1. isolated slab of 6 cation layers cleaved from bulk rutile TiO2 (P42/mnm) along the (101) plane, 2×1 supercell of 50 Å², on each face 1 O sites each replaced by 2 Cl: r2SCAN on r2SCAN+rVV10 geometries (remark: not checked against measurements; these methods wrongly put other TiO2 phases below rutile) energy above bulk rutile (P42/mnm) plus free HCl and H2O at 0 K 202.0 meV per cation